DFT results

WIr₃Co₂ (space group C2/m), (110) surface plane, 7.6-Å-thick slab by SevenNet-l3i5 (machine-learned potential) -> specific surface energy 3.07 J/m2
MgTi₂Nb (space group P4/mmm), (110) surface plane, 7.0-Å-thick slab by r2SCAN+SOC -> specific surface energy 1.80 J/m2
Ti2Pd3 (space group Cmcm), (010) surface, 4.7 Å film by HSE06 hybrid DFT (remark: doubtful: it includes the strain energy of another functional's geometry) -> specific surface energy 1.68 J/m2
Ti₅S₄ (space group I4/m), (110) surface plane, 19.7-Å-thick slab by r2SCAN meta-GGA -> specific surface energy 0.68 J/m2
IrAlF₆ (space group R3̄), (101̄0) surface plane, 7.1-Å-thick slab by DFT (PBEsol) -> specific surface energy 1.23 J/m2
NbW4Mo (space group P3m1), (11-20) surface, 4.5 Å film by MS-B86bl (remark: doubtful: it includes the strain energy of another functional's geometry) -> specific surface energy 3.15 J/m2
In2Al3N5 (space group C2), (100) surface, 3.6 Å film by PET-OMat-S (machine-learned potential) -> specific surface energy 1.95 J/m2
NbW₃Mo₆ (space group P2₁/m), (010) surface plane, 8.9-Å-thick slab by DFT (PBEsol) -> specific surface energy 3.20 J/m2
Cd₄HgO₅ (space group C2/m), (100) surface plane, 19.3-Å-thick slab by r2SCAN+D3(BJ) -> specific surface energy 1.79 J/m2
manganese aluminum (MnAl) (space group Pm3̄m), (110) surface plane, 10.3-Å-thick slab by DFT (PBEsol) -> specific surface energy 2.03 J/m2
YPdZn (space group P6̄2m), (101̄0) surface plane, 6.2-Å-thick slab by WC (remark: doubtful: it includes the strain energy of another functional's geometry) -> specific surface energy 1.66 J/m2
Fe₂Co₃Ni₂ (space group C2/m), (100) surface plane, 11.5-Å-thick slab by r2SCAN meta-GGA -> specific surface energy 2.57 J/m2